DFT results

Q: What does r2SCAN give for yavapaiite-type BaSn(PO4)2?
A: The density is 4.34 g/cm³, the energy above competing phases is -29 meV/atom and the cohesive energy is 5.49 eV/atom.
In experiments on BaSn(PO4)2 (C2/m), the density is 4.369 g/cm³ (single crystal, 298 K, X-ray density, single-crystal X-ray diffraction).

Task: estimate the r2SCAN result for LiCdBeGaO4 [Pc].
Answer: density 5.08 g/cm³, energy above competing phases 47 meV/atom and cohesive energy 4.68 eV/atom

Task: estimate the optB86b-vdW result for WSeS [P321].
Answer: density 8.11 g/cm³ and energy above competing phases 23 meV/atom

Task: estimate the r2SCAN result for hexagonal BiPO4 [P3_121].
Answer: density 5.51 g/cm³, energy above competing phases 10 meV/atom and cohesive energy 4.92 eV/atom
When it is measured, the density is 5.534 g/cm³ (ximengite, X-ray).

Q: What does r²SCAN+rVV10 give for CsCuSnS3 [P2_1/m]?
A: The density is 4.10 g/cm³, the energy above competing phases is 78 meV/atom and the cohesive energy is 3.64 eV/atom.

Task: estimate the r2SCAN result for HfZr2Al12C12 [P-31m].
Answer: density 4.33 g/cm³, energy above competing phases 18 meV/atom and cohesive energy 6.03 eV/atom

Task: estimate the r2SCAN result for Sm4Re3Al5 [C222_1].
Answer: density 8.97 g/cm³, energy above competing phases 26 meV/atom and states at Fermi level 0.60 per eV per atom

Q: What does r²SCAN+rVV10 give for KTaWMoSe6 [P-6] (no spin)?
A: The density is 6.46 g/cm³ and the cohesive energy is 4.88 eV/atom.

Q: What does r2SCAN give for TaW3B4 [Pm]?
A: The density is 15.25 g/cm³, the energy above competing phases is 21 meV/atom, the cohesive energy is 7.55 eV/atom and the states at Fermi level is 0.36 per eV per atom.

Q: What does r2SCAN give for HfAl2 [Fd-3m]?
A: The density is 7.52 g/cm³, the energy above competing phases is -47 meV/atom, the cohesive energy is 5.02 eV/atom and the states at Fermi level is 0.23 per eV per atom.
Experiment gives HfAl2 (P63/mmc) a density of 7.532 g/cm³ (X-ray).

Q: What does r2SCAN give for Nb2C [Pbcn]?
A: The density is 7.80 g/cm³, the energy above competing phases is 17 meV/atom, the cohesive energy is 7.40 eV/atom and the states at Fermi level is 0.38 per eV per atom.
In the lab, Nb2C (L'3 type, P63/mmc) shows a density of 7.791 g/cm³ (X-ray density). In the lab, Nb2C (hexagonal, P63/mmc) shows a cohesive energy of 8.1 eV per atom (atomization energy from thermochemical data at 298 K).

Q: What does r2SCAN give for Li3InV2O8 [R3]?
A: The density is 3.25 g/cm³ and the cohesive energy is 5.19 eV/atom.

Task: estimate the r2SCAN result for Sr2BeSi [R3m].
Answer: density 2.95 g/cm³, energy above competing phases 88 meV/atom, cohesive energy 3.28 eV/atom and states at Fermi level 0.26 per eV per atom

Task: estimate the r2SCAN result for CsZr12Bi8N8 [R-3m].
Answer: density 7.66 g/cm³, energy above competing phases 64 meV/atom, cohesive energy 5.52 eV/atom and states at Fermi level 0.34 per eV per atom

Task: estimate the r2SCAN result for Fe5Co2Ga [P4/mmm].
Answer: density 8.23 g/cm³, energy above competing phases 70 meV/atom, cohesive energy 4.56 eV/atom and states at Fermi level 0.59 per eV per atom

Q: What does r2SCAN give for LiTi16Ta5C14O9 [P31m]?
A: The density is 6.68 g/cm³, the cohesive energy is 7.17 eV/atom and the states at Fermi level is 0.245 per eV per atom.